AsSc5Te5(20-1) [#12], top layer Sc3AsTe2, then Sc by r²SCAN+rVV10 → work function φ 3.59 eV
hcp Ag(10-10), top layer Ag, then Ag by DFT-r2SCAN → work function φ 4.38 eV [experiment: Ag (Fm-3m): work function = 4.26 eV (flagged relatively uncertain, photoemission)]
TaNbGaC [P63mc], (10-11) surface, ending in Ga over Nb by DFT-r2SCAN → work function φ 4.08 eV
Y3Mg3Ir2Pd [P-62m], (0001) surface, ending in Mg3Ir2 over Y3Pd by DFT-r2SCAN → work function φ 3.65 eV
strontium lanthanum bismuth sulfide (SrLaBi2S6) [#14], (010) face, top layer S, then S (out of BiS), Bi (out of BiS) and S by r²SCAN+rVV10 → work function φ 4.00 eV
CaBe2Ge2-type Pd2Sb2Sr(001), top layer a half-occupied layer of Sr, then Pd by DFT-r2SCAN → work function φ 1.89 eV
Ba2Ru3O9 [I23], (110) surface, ending in O over O and Ru by DFT-r2SCAN → work function φ 4.91 eV
manganese chromium telluride (Mn3Cr2Te8) [#164], (0001) face, top layer Cr, then 3 Te by r²SCAN+rVV10 → work function φ 4.22 eV